First-principles data

3C-carborundum, ε_biax = +0.5% in the (001) plane by PW91 => strain-induced change in total energy 0.583 meV atom⁻¹, mean in-plane stress (negative in compression) 2.095 GPa